We ran PET-OMAD-S (machine-learned potential) on B6P in R-3m and found that its volume is 8.7 Å³/atom.